At the r2SCAN level, the Mn-Al-Bi compound Mn4AlBi4 (I4/m) (element: Li) shows a calculated electronic band gap with the voids filled by Li atoms of 0.00 eV.

According to r2SCAN, the Pt-In compound PtIn (P63/mmc) has a ΔEf of -0.6 eV/atom.